Calculations on Nb (P63/mmc, hexagonal) with r2SCAN+rVV10+SOC yield a DOS within ~0.4 eV of EF of 0.806 states/eV per atom. Calculations on hexagonal WC (P-6m2) with vdW-DF2 yield a DOS within ~0.4 eV of EF of 0.161 states/eV per atom. Calculations on body-centered cubic W with DFT-PBEsol yield a DOS within ~0.4 eV of EF of 0.498 states/eV per atom. Calculations on a W-for-Nb substitution (W_Nb) (site 3 of 4) in Nb2CN (P3m1, trigonal) (W doping level: 25%) with DFT (LDA) yield a DOS within ~0.4 eV of EF of 0.385 states/eV per atom.